DFT results

[hybrid DFT (HSE06)] Ac2 La1 Na3 Te6 [C2/m] (remark: doubtful: it includes the strain energy of another functional's geometry): NaAcTe2–NaLaTe2 mixing energy (R-3m endmembers as reference) = 1.724 meV/atom